First-principles data

Calculations on Al incorporated on the Ga sublattice next to Mg incorporated on the Ga sublattice ($\mathrm{Al_{Ga}}$–$\mathrm{Mg_{Ga}}$) in wurtzite gallium nitride (#186) (charge -1) with r2SCAN (remark: such values missed their lab check, which had only other elements) yield an initial-state Ga 2p BE shift vs. the perfect crystal (avg. of 2 atoms, 2.7 Å from defect center) of -0.47 eV, an initial-state ΔE$_B$(Ga 2p), defective minus perfect crystal, for a single atom 3.5 Å from the defect centre (lower signed value of 2 site types there) of -0.47 eV, an initial-state Ga 2p core-level binding energy shift relative to the pristine crystal for an atom 3.5 Å from the defect center (higher value of 2 inequivalent site types at that distance) of -0.27 eV, an initial-state ΔE$_B$(Ga 2p), defective minus perfect crystal, for a single atom 4.2 Å from the defect centre (lower signed value of 2 site types there) of -0.46 eV and a mean Ga 2p BE shift vs. defect-free bulk in the initial-state approximation (2 atoms 4.2 Å from the defect centre, higher-valued of 2 groups at this distance) of -0.24 eV. With r2SCAN, we obtain for S on O's site next to Zn on Ga's site in beta-Ga2O3 (C2/m) (charge +3, on the Ga site with 6 O at 1.94 to 2.08 Å and the O site with 4 Ga at 1.87 to 2.07 Å) (remark: such values missed their lab check, which had only other elements) an initial-state Ga 2p BE shift vs. the perfect crystal (avg. of 2 atoms, 2.9 Å from defect center) of 1.33 eV, a Ga 2p XPS binding energy shift from the pristine host (initial-state approximation, one atom 3.2 Å away from the defect center) of 1.35 eV and an initial-state Ga 2p BE shift vs. the perfect crystal (avg. of 2 atoms, 3.8 Å from defect center) of 1.07 eV.